DFT results

We ran EV93 on ordered CuSn0.5Ge0.5Te2 in I-42m, no. 121 and found that its N(E) within ~0.2 eV of E_F is 0.566 states/eV per atom. When IrAg7 in Fm-3m, no. 225 is calculated with DFT-LDA, the N(E) within ~0.2 eV of E_F is 0.402 states/eV per atom. When Hf2SnN in P6_3/mmc, no. 194 (constrained to the Hf2GeN lattice) is calculated with HSE, the N(E) within ~0.2 eV of E_F is 0.293 states/eV per atom. We ran r²SCAN on VAlC2 in P3m1 and found that its N(E) within ~0.2 eV of E_F is 0.274 states/eV per atom, its mean Fermi velocity ⟨v_F⟩ is 3.588 10⁵ m/s, its orientationally averaged unscreened plasma frequency is 3.101 eV, its bare in-plane plasma frequency ω_p,ab is 3.056 eV, its c-axis unscreened plasma energy is 3.189 eV and its orientation-averaged ρλ product is 20.13 10⁻¹⁶ Ω m². We ran mBEEF on In2Au2Ag in P-3m1 and found that its N(E) within ~0.2 eV of E_F is 0.244 states/eV per atom. We ran DFT-LDA on MnPd2Pb in Fm-3m, no. 225 (ε_biax = -1.2% in the (001) plane) and found that its N(E) within ~0.2 eV of E_F is 0.571 states/eV per atom, its mean Fermi velocity ⟨v_F⟩ is 5.351 10⁵ m/s, its electron spin polarization in an energy window around E_F is -7.81 % and its max. atomic spin moment m_s is 3.931 μB. We ran r²SCAN on TaNb3Mo3Al in R3, no. 146 and found that its N(E) within ~0.2 eV of E_F is 0.608 states/eV per atom. We ran HSE on fcc Ir (ε = -2.25% along [111], all other strain components zero) and found that its N(E) within ~0.2 eV of E_F is 0.695 states/eV per atom and its mean Fermi velocity ⟨v_F⟩ is 9.810 10⁵ m/s. When TiTa2Ge2Si4 in C222, no. 21 is calculated with DFT-LDA, the N(E) within ~0.2 eV of E_F is 0.255 states/eV per atom. We ran optB86b-vdW on Ag2Te2S in C2/m, no. 12 and found that its N(E) within ~0.2 eV of E_F is 0.461 states/eV per atom. We ran PBEsol+SOC on Co2Si in Fm-3m, no. 225 and found that its N(E) within ~0.2 eV of E_F is 1.453 states/eV per atom, its max. atomic spin moment m_s is 0.230 μB and its largest orbital moment magnitude on any atom is 0.021 μB. When MgBe2Sb2 in P-3m1, no. 164 is calculated with PBEsol+D3(BJ), the N(E) within ~0.2 eV of E_F is 0.094 states/eV per atom.